DFT results

According to ωB97M-V//r²SCAN+rVV10, the reaction O-H* + AlCl3 → O-AlCl2* + HCl (first ligand exchange) on α-cristobalite SiO$_2$(101) terminated by 4.9 non-geminal single silanol groups per nm² (cell cross-section 1.63 nm² parallel to the surface) (remark: r2SCAN+rVV10 missed its lab check on barriers; a lower path may exist) has an E$_a$ from the adsorbed state of 0.58 eV, a transition state energy with respect to the isolated reactants of -1.10 eV, a reverse barrier from the adsorbed products of 0.54 eV and an overall kinetic barrier for reaction and desorption (largest cumulative climb between any state and a later one) of 0.67 eV.
According to HSE06-D3(BJ)//r²SCAN+rVV10, the reaction N-SiH2(NEt2)* + NH2 → N-SiH(NEt2)* + NH3 (hydrogen abstraction by a radical; following N-H* + SiH2(NEt2)2 → N-SiH2(NEt2)* + HNEt2; the grafted Si is bonded to one NH of the surface) on β-Si$_3$N$_4$(0001) surface with 6.0 NH$_2$/nm² and 6.0 NH/nm² (calculated in a cell of 1.50 square nanometers) (remark: not checked against measurements) has an activation energy E$_a$ measured from the adsorbed state of 0.05 eV, an E$_{TS}$ relative to the separated reactants of -0.19 eV, a reverse barrier from the adsorbed products of 1.05 eV and an overall kinetic barrier (largest E$_{later}$ − E$_{earlier}$ over all pairs of states, counting desorption) of 0.33 eV.
According to HSE06-D3(BJ)//r²SCAN+rVV10, the reaction NH2* + aniline → NHPh* + NH3 on Si(100)-(2×1) with one Si–NH$_2$ and one Si–H per dimer and all Si–NH$_2$ sites along the same edge of the row (cell footprint 1.18 nm²) (remark: r2SCAN+rVV10 missed its lab check on barriers) has an activation barrier relative to the adsorbed state of 1.49 eV and a TS energy relative to separated reactants of 0.76 eV.
At the rev-vdW-DF2//r²SCAN+rVV10 level, the reaction Mo(NMe2)4 → C8H23MoN4* + H* (by C-H scission, on the surface's metal atoms; Mo(NMe2)4 = tetrakis(dimethylamido)molybdenum) at a full inhibitor layer of butanethiol (bound by BuSH → C4H9S* + ½ H2; 5.6 per nm²), less one molecule per cell, on bare TiN(100) (1.78 nm² cell) (remark: not checked against measurements; from a constrained structure, not a true saddle; its electronic state is in doubt; the inhibitors move aside, over an unknown barrier; the reference layer relaxed to a lower form) shows an activation barrier relative to the adsorbed state of 4.16 eV.
At the rev-vdW-DF2//r²SCAN+rVV10 level, the reaction SiH2* → SiH* + H* (decomposition of an adsorbed fragment; the group's H moves to a surface Ge atom that is bonded to its site) bridging neighbouring atoms of two dimers in one row (Si and Si) on otherwise clean Si$_{0.5}$Ge$_{0.5}$(001)(2×1) of an unrelaxed epilayer lattice-locked to silicon, −2.0% biaxial strain (cell cross-section 2.36 nm² parallel to the surface) (remark: r2SCAN+rVV10 missed its lab check on barriers; one random arrangement of the alloy; the reference surface relaxed to a lower form) shows an activation barrier of 1.12 eV and a barrier for the reverse reaction of 0.59 eV.
At the r²SCAN+rVV10 level, the reaction (O)2Al(OiPr)* + H2O → (O)2Al(OH)* + iPrOH (co-reactant's ligand exchange; following O-H* + AlMe2(OiPr) → O-AlMe(OiPr)* + CH4 and then O-H* + O-AlMe(OiPr)* → (O)2Al(OiPr)* + CH4; the grafted Al is bonded to one Al, two O and one OH of the surface) on hydroxylated α-Al2O3(0001), with 15.3 bridging OH per nm² (1.37 nm² cell) (remark: this method missed its lab check on barriers) shows an E$_a$ from the adsorbed state of 0.63 eV, a transition state energy with respect to the isolated reactants of -0.19 eV, a reverse barrier from the adsorbed products of 0.40 eV and an overall kinetic barrier for reaction and desorption (largest cumulative climb between any state and a later one) of 0.98 eV.
According to HSE06-D3(BJ)//r²SCAN+rVV10, the ligand transfer F* + HCl → Cl* + HF, which hands Cl to a top Li atom (originally bonded to 5 F) on LiF(100) (simulation cell with a 1.18 nm² cross-section parallel to the surface) (remark: r2SCAN+rVV10 missed its lab check on barriers; a lower path may exist) has an E$_a$ from the adsorbed state of 0.76 eV, a TS energy relative to separated reactants of 0.38 eV and a reverse barrier from the adsorbed products of 0.66 eV.
At the optB88-vdW//r²SCAN+rVV10 level, the reaction Ru(tmm)(CO)3 → Ru(CO)3* + tmm* (Ru(tmm)(CO)3 = tricarbonyl(trimethylenemethane)ruthenium) on W(110) (clean surface) (cell footprint 1.13 nm²) (remark: r2SCAN+rVV10 missed its lab check on barriers; a higher saddle may lie on the way; the adsorbed molecule has a nearly broken bond) shows an activation barrier relative to the adsorbed state of 0.91 eV.
At the optB88-vdW//r²SCAN+rVV10 level, the reaction O-[C6H11]* + Ru(EtCp)2 → O-Ru(EtCp)* + [C6H11]EtCp (Ru(EtCp)2 = bis(ethylcyclopentadienyl)ruthenium) at a full inhibitor layer of 3-hexyne (bound by hexyne + H* → C6H11*; 2.5 per nm²), less one molecule per cell, on amorphous HfO$_2$ with 6.7 OH/nm² (cell footprint 1.19 nm²) (remark: not checked against measurements; crowded by its periodic images; one patch of a glass that a learned potential made) shows an activation barrier relative to the adsorbed state of 3.33 eV.
At the r²SCAN+rVV10 level, the reaction As (second layer) + Si (top layer) → As (top layer) + Si (second layer) (direct exchange between the top two layers; the two bonded atoms swap places directly, with no adatom or vacancy to help) on clean Si(001)-(2×1) under +3.0% biaxial strain (cell cross-section 2.51 nm² parallel to the surface) (remark: not checked against measurements; a bare dimer is flat rather than buckled in some state; a higher saddle may lie on the way; a structure isn't fully relaxed; its electronic state is in doubt; on this stretched face a flat dimer may be lower) shows an activation barrier of 1.26 eV and an activation energy of the reverse reaction starting from an intermediate of 2.18 eV.
At the rev-vdW-DF2//r²SCAN+rVV10 level, the reaction Ge-H* + SiH4 → Ge-SiH3* + H2 on Ge(100)-(2×1):H with one H per dimer atom (cell footprint 1.28 nm²) (remark: r2SCAN+rVV10 missed its lab check on barriers; other bonds change too) shows an activation barrier relative to the adsorbed state of 1.55 eV and a TS energy relative to separated reactants of 1.35 eV.
At the RPBE//r²SCAN+rVV10 level, the reaction O-H* + O-HfCl3* → (O)2HfCl2* + HCl (later ligand exchange; following O-H* + HfCl4 → O-HfCl3* + HCl; the grafted Hf is bonded to two O and one OH of the surface) on hydroxylated monoclinic-phase ZrO$_2$ (001), bridging OH site density 7.5 per nm² (cell cross-section 1.07 nm² parallel to the surface) (remark: r2SCAN+rVV10 missed its lab check on barriers; a lower path may exist; the saddle may be that of another motion) shows an activation barrier of 1.61 eV, a reverse barrier from the adsorbed products of 0.10 eV and an overall kinetic barrier for reaction and desorption (largest cumulative climb between any state and a later one) of 1.61 eV.
At the rev-vdW-DF2//r²SCAN+rVV10 level, the reaction N-H* + MoOCl4 → N-MoCl4(OH)* on AlN(0001) surface terminated by NH$_2$ on three quarters of the top Al and by NH$_3$ on the remaining quarter (cell footprint 1.00 nm²) (remark: r2SCAN+rVV10 missed its lab check on barriers; an electron probably moves on adsorption; other bonds change too; the adsorbed molecule is an ion; the polar slab has an unscreened field) shows an activation barrier relative to the adsorbed state of 1.20 eV.
At the HSE06-D3(BJ)//r²SCAN+rVV10 level, the reaction SiH4(g) → SiH3* + H* (dissociative adsorption; SiH3 goes to the N atom and H to the In atom) at two bonded surface atoms (bare In and bare N) on bare InN(10$\bar{1}$0) surface (cell cross-section 1.61 nm² parallel to the surface) (remark: r2SCAN+rVV10 missed its lab check on barriers) shows an E$_a$ from the adsorbed state of 0.15 eV, a transition state energy with respect to the isolated reactants of -0.42 eV, a barrier for the reverse reaction of 2.38 eV and an overall energy barrier (largest rise from any state to a later one) of 0.15 eV.
At the HSE06-D3(BJ)//r²SCAN+rVV10 level, the reaction AsH3 → AsH2* + H* (with the H going to the surface's N or O, opening one of the surface's Si-N bonds) on amorphous Si2N2O with 1.7 NH2, 3.4 OH and 3.4 NH per nm² (1.18 nm² cell) (remark: r2SCAN+rVV10 missed its lab check on barriers; its edge-sharing tetrahedra may be unusually reactive; one patch of a glass that a learned potential made; the slab has a lower form) shows an activation barrier relative to the adsorbed state of 1.73 eV and a TS energy relative to separated reactants of 1.35 eV.
At the RPBE//r²SCAN+rVV10 level, the ligand transfer F* + Hhfac → hfac* + HF, which hands hfac to a top Zr atom (originally bonded to 6 F) on (100) crystal plane of beta-phase ZrF$_4$, as a surface (simulation cell with a 1.54 nm² cross-section parallel to the surface) (remark: r2SCAN+rVV10 missed its lab check on barriers) shows an E$_a$ from the adsorbed state of 0.62 eV, a TS energy relative to separated reactants of 1.03 eV, a reverse barrier from the adsorbed products of 0.29 eV and an overall barrier height with desorption, max(E$_j$ − E$_i$) for state j after state i of 1.03 eV.